Computed values

With PBEsol, we obtain for a (001)-oriented SrTiO3/BaZrO3 perovskite superlattice (2 and 2 cation planes in turn, stress-free, space group Pc, pseudocubic axes a ≤ b) (remark: not checked against measurements) a cell parameter a of 4.076 Å, a lattice parameter b of 4.076 Å, a c-axis length of 4.013 Å, a cell volume per formula unit of 66.67 Å^3, a mean interoctahedral B–X–B bond angle of 166.1 deg and a maximum absolute deviation of the lattice angles α, β, γ from 90° of 0.3 deg.
With rev-vdW-DF2 on r²SCAN+rVV10 geometries, we obtain for one Cd atom on free-standing graphene with a divacancy whose 4 rim atoms are replaced by O (remark: the same calculation in r2SCAN+rVV10 missed its lab check) a depth of the deepest binding site below the free-atom energy (positive if bound) of 0.14 eV, a relative energy of the permeation transition state (reference: isolated atom) of 2.77 eV, an energy change from an adatom on the pristine sheet to the most stable site of 0.00 eV and an E_TS for penetration vs. adatom on the pristine sheet of 2.91 eV.